First-principles data

Formula	Space group	System	Theory	Remark	Result	expt.
Zn4NiLa	P-6m2	-	PBEsol	-	phonon-limited resistivity at 300 K 31.1 μΩ cm	-
BiCa	P63/mmc	(0001)-plane biaxial strain: +1.6%, cell clamped out of plane	PET-OMat-S (machine-learned potential)	-	energy relative to the unstrained cell 4.707 meV/atom; mean in-plane stress, positive in tension 1.268 GPa	-
OsSi4P4	P1	-	optB88-vdW	doubtful: it includes the strain energy of another functional's geometry	formation energy -0.32 eV per atom	-
Ga2Au2Ba	I4/mmm	[001] axis strained uniaxially by +2.25%	r2SCAN	-	volume 23.4 Å³ per atom	-
ordered W0.5Mo0.5Pt	Pmmm	-	vdW-DF2	-	density of states within about 0.2 eV of the Fermi level 0.930 states/eV per atom; mean Fermi velocity 3.341 10⁵ m/s; Drude plasma energy (mean over directions) 5.342 eV; resistivity times mean free path, ρλ (mean over directions) 9.005 10⁻¹⁶ Ω m²	-
FeTa5	P4/mmm	(100)-plane biaxial strain: +2.4%	EAM (force field)	-	lowest optical phonon at the zone centre (negative if imaginary) 61.75 cm⁻¹	-
Co4Ca2Si2GeSb	Amm2	-	r2SCAN	-	density of states within about 0.4 eV of the Fermi level 0.521 states/eV per atom; highest zone-centre vibration of the computed cell 396.6 cm⁻¹; energy of mixing from CaCo2SiGe and CaCo2SiSb in the I4mm structure 10.31 meV/atom	-
NiGdO3	R-3c	-	r2SCAN	doubtful: the cells may be in different spin or electronic states, so their differences needn't come from the stated change	volume 10.6 Å³ per atom	-
AuNi2	I4/mmm	-	HSE06	doubtful: it relaxed to a cell whose proportions differ from the given one's by over 8%	magnetic moment 0.61 μB per atom	-
CdPb3Te4	Pmmm	(001)-plane biaxial strain: +2%	BEEF-vdW	-	volume 35.8 Å³ per atom	-
ZrWCoSi2	I-4m2	-3% biaxial strain in the (110) plane	r2SCAN	-	lowest optical phonon at the zone centre (negative if imaginary) 119.0 cm⁻¹	-
Mn7Co	Fm-3m	lattice fixed to that of CoNi7	HSE06	-	computed band gap 0.00 eV	-
AlSc2N3	I4/mmm	[001] axis strained uniaxially by +2.25%	HSE06	without LO-TO splitting	highest zone-center phonon 715 cm⁻¹	-
ZrTi2ZnIn2	I4/mmm	-	PET-OMat-S (machine-learned potential)	-	transverse speed of sound in a polycrystal 2.475 km/s; elastic Debye temperature 308.3 K	-
Al7As5Sb2	I-4m2	-	AM05	-	volume 24.7 Å³ per atom	-
Sr3Ra3SO5	Cm	-	r2SCAN	-	static dielectric constant 20.7	-
W3Hf3Ge2Si	P-62m	lattice fixed to that of Ti3W3Ge2Si	rev-vdW-DF2	-	density of states within about 0.2 eV of the Fermi level 0.831 states/eV per atom	-
LaKGe2O6	Imm2	-	r2SCAN+D3(BJ)	-	volume 10.9 Å³ per atom	-
Ba3SiS4O	R3m	-	r2SCAN	-	volume 28.1 Å³ per atom	-
ordered TlI0.75Cl0.25	Cm	-	rVV10	doubtful	hole mass (harmonic mean over directions) 0.465 m_e	-
PtHfTiSe6	P312	-	rVV10	doubtful: the gap is so narrow that the bands may be inverted	electron effective mass 1.14 electron masses	-
As2SO6	C2/c	-	HSE06	-	computed smallest direct gap 5.216 eV	-
defect chalcopyrite ZnGa2Te4	I-4	-	PBEsol	-	density 5.734 g/cm³; mean distance to the nearest neighbour 2.635 Å; lattice constant a 5.929 Å; lattice constant c 11.78 Å; mean distance from Ga to its 4 nearest neighbours 2.637 Å	density 5.67 g/cm³ (defect chalcopyrite, structure uncertain), a = 5.937, c = 11.87 Å (defect chalcopyrite, 298 K, structure uncertain)
Al2GeTe	I-42d	-	r2SCAN+rVV10	-	volume 26.5 Å³ per atom	-